Simulation summary

Calculations on a surface Ru atom (bonded to 6 Al and 4 Ru, and to C of the adsorbate; 0.1 Å above the adsorbate-free surface's top heavy atom; one of 2 alike) beside reacted tricarbonyl(2,3-dimethylbutadiene)ruthenium (split into C8H10O2Ru (on Al and Ru) and CO (on Ru)) on bare RuAl(110) (coverage 1.00 per nm²) with RPBE ΔSCF on r2SCAN+rVV10 geometries (remark: its lab check passed, but had no case like this; other products may be lower) yield a Ru 3d5/2 CLS relative to the substrate component of 0.02 eV.